[r²SCAN+rVV10] bare InP(110), Cl atom (bonded to P and In of the surface) of reacted ClF3 (split into Cl (on In and P), 2 × F (on In) and F (on P)), coverage 0.68 per nm² (remark: other products may be lower): bond length between adsorbate Cl and surface P = 2.16 Å, bond length between adsorbate Cl and surface In = 2.73 Å, z − z(top heavy atom of the adsorbate-free surface) = 1.4 Å
[HSE] MgO, complex formed by a magnesium vacancy and a sodium substitutional on magnesium, charge 0, spin 3/2, about Cs symmetry, nucleus: O with 5 Mg at 2.04 to 2.08 Å, 3.05 Å from the atom with the most spin, mean of 2 alike: p contribution to the site's PAW-sphere spin magnetisation = 0.100 electrons